Calculated properties

Task: estimate the PBEsol ΔSCF on r²SCAN+rVV10 geometries result for a Mo atom (in ClMoO; bonded to O and Cl, and to 3 Mo of the surface) of reacted MoOCl4 (split into ClMoO (on Mo) and 3 × Cl (on Mo)) on Mo(110) (clean surface) (coverage 0.89 per nm²) (remark: its lab check passed, but had no case like this; other products may be lower; less sure for a transition metal in a compound).
Answer: Mo 3d5/2 core-level binding energy (CLBE, Fermi-level reference, aligned to one measured peak) 227.51 eV and ΔBE(Mo 3d5/2) vs. the substrate peak -0.39 eV